First-principles data

1. Nb2AlC MAX phase (space group P63/mmc), Br substituting for C, 1 in 8: r2SCAN meta-GGA density of electronic states g(E) within roughly 0.4 eV on either side of the Fermi level 0.370 states/eV per atom
2. triclinic La2Y3ScTe6 (space group No. 2), neutral Sc(Y) center (site 1 of 2), calculated in a cell of 36 atoms: DFT (PBEsol) density of electronic states g(E) within roughly 0.4 eV on either side of the Fermi level 0.709 states/eV per atom
3. tetragonal CrSi (space group No. 129), neutral C(i) center, calculated in a cell of 32 atoms: HSE06 hybrid DFT density of electronic states g(E) within roughly 0.4 eV on either side of the Fermi level 0.320 states/eV per atom
4. hexagonal Hf3Ti7Ga3Sb3 (space group No. 189): r²SCAN+SOC density of electronic states g(E) within roughly 0.4 eV on either side of the Fermi level 0.688 states/eV per atom
5. orthorhombic V3Al (space group No. 65): DFT (PBEsol) density of electronic states g(E) within roughly 0.4 eV on either side of the Fermi level 1.162 states/eV per atom
6. trigonal Ga2Al4N5P (space group No. 156), neutral N(i) center, calculated in a cell of 36 atoms: vdW-DF2 density of electronic states g(E) within roughly 0.4 eV on either side of the Fermi level 0.084 states/eV per atom
7. NbW2SnS8 (space group P3m1): rev-vdW-DF2 density of electronic states g(E) within roughly 0.4 eV on either side of the Fermi level 0.240 states/eV per atom
8. tetragonal Ta2MoMn (space group No. 123): N12 density of electronic states g(E) within roughly 0.4 eV on either side of the Fermi level 0.656 states/eV per atom
9. BeZnSi2P4 (space group Ama2): optB86b-vdW density of electronic states g(E) within roughly 0.4 eV on either side of the Fermi level 0.070 states/eV per atom
10. tetragonal Zr2Cu2Zn (space group No. 127), neutral V(Zr) center, calculated in a cell of 30 atoms: DFT-LDA density of electronic states g(E) within roughly 0.4 eV on either side of the Fermi level 0.947 states/eV per atom
11. trigonal Nb4V2CN5 (space group No. 156), neutral v(C) center, calculated in a cell of 48 atoms: DFT (PBEsol) density of electronic states g(E) within roughly 0.4 eV on either side of the Fermi level 0.380 states/eV per atom
12. Y2Co3AlGe4 (space group P-4m2): r2SCAN meta-GGA (remark: doubtful: the cells may be in different spin or electronic states, so their differences needn't come from the stated change) density of electronic states g(E) within roughly 0.4 eV on either side of the Fermi level 0.548 states/eV per atom, degree of spin polarisation around EF -20.57 %, maximum local spin moment 1.265 μB
13. Heusler TiCo2Al, Ge(Al) center, 1 out of 8: r2SCAN meta-GGA density of electronic states g(E) within roughly 0.4 eV on either side of the Fermi level 0.333 states/eV per atom, degree of spin polarisation around EF 86.09 %, net μ_spin per cell 9 μB, maximum local spin moment 0.913 μB
14. BaCaTa2O6 (space group P4/mmm), neutral O vacancy (2-fold site), 30-atom cell: vdW-DF3-opt1 density of electronic states g(E) within roughly 0.4 eV on either side of the Fermi level 0.249 states/eV per atom
15. V2Te (space group P4/nmm): HSE12 density of electronic states g(E) within roughly 0.4 eV on either side of the Fermi level 0.511 states/eV per atom
16. MnCo2Al (space group Fm-3m), Cu substituting for Co, 12.5% Cu: mBEEF density of electronic states g(E) within roughly 0.4 eV on either side of the Fermi level 0.467 states/eV per atom, degree of spin polarisation around EF 43.28 %, net μ_spin per cell 18.06 μB, maximum local spin moment 3.086 μB